Calculated properties

Q: What does SOGGA give for Se substituting for I (1-fold site) in TeI4 (space group P-1) (1 in 24) (remark: doubtful)?
A: The net spin moment of the cell is 0.918 μB.

Task: estimate the PBEsol result for a neutral interstitial H atom (H_i) in tetragonal GaBP2 (space group P-4m2) (periodic cell with 32 atoms).
Answer: net spin moment of the cell 1 μB and largest spin moment on one atom 0.221 μB